1. K3CeAs2S8 (P2_1/c), lattice fixed to that of K3CeP2S8: HSE06 maximum site-projected spin moment 0.970 Bohr magnetons
2. YSc2BN4 (Pmmm): PBEsol E_form -1.02 eV atom⁻¹
3. Ti2MoGe2 (P4/mbm): rMS-RPBEl N(E) within ~0.2 eV of E_F 0.377 states/eV per atom
4. SbS2 (C2/m), +3% biaxial strain in the (001) plane: SevenNet-l3i5+D3(BJ) (machine-learned potential) V/N 23.1 Å³ per atom
5. B3 beryllium telluride, [110]–[001] shear strain: +2.25%: GFN1-xTB (tight binding) total energy per atom referenced to zero strain 2.522 meV atom⁻¹, shear stress 1.678 GPa
6. Co3Ni4 (R3): MEAM (force field) lowest ω_opt(Γ) (< 0 if imaginary) 189.6 cm⁻¹
7. MoZrTi2O8 (P422): r2SCAN E_form -3.05 eV atom⁻¹
8. CsUF6 (R-3): PBEsol+SOC maximum site-projected spin moment 0.839 Bohr magnetons, largest orbital moment magnitude on any atom 0.943 Bohr magnetons